Simulation summary

compound	symmetry	functional	result
C14H8N6Ni2	C2/c	r2SCAN+rVV10	magnetisation μ_0M 0.074 T
Al2Ru3Cr	Cmmm	r²SCAN	magnetisation μ_0M 0.16 T; spin polarization at the Fermi level 50 %
Ti2Mn6Ca8O23	Pmm2	r2SCAN+U	magnetisation μ_0M 0.023 T; spin polarization at the Fermi level -8 %
Co2Ba2F11	P32	r2SCAN+U	magnetisation μ_0M 0.050 T
TiF3	C2/c	r2SCAN+U	magnetisation μ_0M 0.21 T
PuLiKBr6	P-31c	r2SCAN+rVV10	magnetisation μ_0M 0.16 T
Y5Rh15B4	P4/mmm	r²SCAN	magnetisation μ_0M 0.031 T; spin polarization at the Fermi level 0.0 %
RhNiTiGe	I-4m2	r²SCAN	magnetisation μ_0M 0.22 T; spin polarization at the Fermi level 24 %
Np2BaCsO7	P4/mmm	r²SCAN	magnetisation μ_0M 0.057 T
NbFe4Si2	P42/mnm	r²SCAN	magnetisation μ_0M 1.20 T; spin polarization at the Fermi level -8 %
Rh2CaBa3O9	P-3m1	r²SCAN	magnetisation μ_0M 0.22 T; spin polarization at the Fermi level -100 %
Ta3FeRu2	Cmmm	r²SCAN	magnetisation μ_0M 0.26 T; spin polarization at the Fermi level 29 %